Simulation summary

Task: estimate the r2SCAN result for hexagonal Al2 Pt3 Sr1 (P6/mmm, hexagonal).
Answer: fraction of daylight transmitted by a 10-nm-thick film 31 %

Task: estimate the r2SCAN+rVV10 result for orthorhombic Hg2 I2 Sn1 (Cmmm, orthorhombic).
Answer: fraction of daylight transmitted by a 10-nm-thick film 49 %

Task: estimate the r2SCAN+rVV10 result for SrPtSb (P63/mmc).
Answer: fraction of daylight transmitted by a 10-nm-thick film 51 %

Q: What does r2SCAN+rVV10 give for hexagonal As1 Ba1 Pd1 (P-6m2, hexagonal)?
A: The fraction of daylight transmitted by a 10-nm-thick film is 40 %.

Task: estimate the r2SCAN+rVV10 result for Sr2SnAs2 (P4/mbm).
Answer: fraction of daylight transmitted by a 10-nm-thick film 44 %

Q: What does r2SCAN+rVV10 give for HfTe2 (P63mc)?
A: The fraction of daylight transmitted by a 10-nm-thick film is 45 %.

Q: What does r2SCAN give for Ca2IrAgN (P4/mmm)?
A: The fraction of daylight transmitted by a 10-nm-thick film is 36 %.

Q: What does r2SCAN give for rhombohedral Al1 Ga1 Pd1 Sr1 (R3m, rhombohedral)?
A: The fraction of daylight transmitted by a 10-nm-thick film is 52 %.

Q: What does r2SCAN+rVV10 give for orthorhombic Nb1 Se5 (Cmcm, orthorhombic)?
A: The fraction of daylight transmitted by a 10-nm-thick film is 48 %.

Q: What does r2SCAN+rVV10 give for BaPtBi (P-6m2)?
A: The fraction of daylight transmitted by a 10-nm-thick film is 42 %.

Q: What does r2SCAN+rVV10 give for Ag3TeSe2 (P21/m)?
A: The fraction of daylight transmitted by a 10-nm-thick film is 58 %.

Task: estimate the r2SCAN+rVV10 result for tetragonal Ag1 Pd1 Sb2 Sr1 (I-4m2, tetragonal).
Answer: fraction of daylight transmitted by a 10-nm-thick film 39 %

Q: What does r2SCAN+rVV10 give for YSe2S (Cmcm)?
A: The fraction of daylight transmitted by a 10-nm-thick film is 53 %.

Task: estimate the r2SCAN+rVV10 result for Ag2Te3 (Immm).
Answer: fraction of daylight transmitted by a 10-nm-thick film 49 %

Q: What does r2SCAN+rVV10 give for YTe2S (Cmcm)?
A: The fraction of daylight transmitted by a 10-nm-thick film is 51 %.

Task: estimate the r2SCAN+rVV10 result for orthorhombic Br1 Se1 Sr1 (Cmce, orthorhombic).
Answer: fraction of daylight transmitted by a 10-nm-thick film 80 %